Pd2Au (Immm) / PBEsol / dimensionless electron–phonon coupling λ_el-ph 0.241 / conduction-electron mean free path at 300 K 14.69 nm
TaNi2Al (Fm-3m) / EAM (force field) / lowest zone-centre optic mode frequency (negative when imaginary) 181.1 cm⁻¹
beryllium (P63/mmc), +5.4% [0001]/[11-20] shear strain / PBEsol+D3(BJ) / DOS within ~0.2 eV of E_F 0.069 states/eV per atom / polarization-averaged intraband plasma energy 5.873 eV / ⟨ρλ⟩ (orientational average) 18.07 10⁻¹⁶ Ω m² / ΔE vs. the undeformed cell 12.73 meV/atom / shearing stress 9.879 GPa
chi-WCo3, biaxially strained by +3% in the (10-10) plane / HSE06 (remark: doubtful: the cell isn't fully relaxed) / calculated bandgap energy 0.00 eV